Computed values

Ag₃F₂ (space group I4/mmm, no. 139) / HSE06 / magnetic moment 0.0 μB per atom
NaLuSe2 (space group R-3m) / HSE06 / magnetic moment 0.0 μB per atom
Ca₃BrCl₂F₃ (space group C2/m, no. 12) / PBE / magnetic moment 0.0 μB per atom
LuHfTaO₆ (space group Pmn2₁, no. 31) / HSE06 / magnetic moment 0.0 μB per atom
tantalum oxytrifluoride (space group P2₁2₁2₁, no. 19) / r2SCAN+rVV10 / magnetic moment 0.0 μB per atom
CsTlF2 (space group R-3m) / r2SCAN+rVV10 / magnetic moment 0.0 μB per atom
CdHfN₂ (space group P3m1, no. 156) / r2SCAN+rVV10 / magnetic moment 0.0 μB per atom
ordered AuI₀.₅Cl₁.₅ (space group Cc, no. 9) / r2SCAN / magnetic moment 0.0 μB per atom
Na4Al3Si3O13 (space group C2) / r2SCAN (remark: the magnetic order is undecided) / magnetic moment 0.0 μB per atom
Sm₃Ir₄Ga₄ (space group Immm, no. 71) / PBE (remark: 4f moments left out) / magnetic moment 0.0 μB per atom
Dy2Pd2Pb (space group P4/mbm) / PBE (remark: 4f moments left out) / magnetic moment 0.0 μB per atom
LiMn₂ScSe₄ (space group P2₁/c, no. 14) / r2SCAN+rVV10 / magnetic moment 0.0 μB per atom
cubic PbVO3 (space group Pm-3m) / r2SCAN / magnetic moment 0.2 μB per atom
SrBe2As2 (space group P-3m1) / PBE / magnetic moment 0.0 μB per atom
rhabdophane-type cerium orthophosphate / r2SCAN+U (remark: the magnetic order is undecided) / magnetic moment 0.1 μB per atom
Ca₂AsN₃ (space group Cmc2₁, no. 36) / r2SCAN+rVV10 / magnetic moment 0.0 μB per atom